Computed values

We ran DFT (r2SCAN) on the recoil ejection of H from the surface of initially clean Cu(111) with 13.7 H atoms added per nm² (outermost H atom with 3 H-Cu bonds to the surface, recoil along the outward surface normal, 0.66 nm² cell, 0 K) and found that its mean hydrogen-copper bond length to the surface before the kick is 1.71 Å, its net atomic charge from Bader analysis of the H atom about to be kicked is -0.25 e and its average Bader charge on the bonded Cu neighbours prior to recoil is 0.20 e.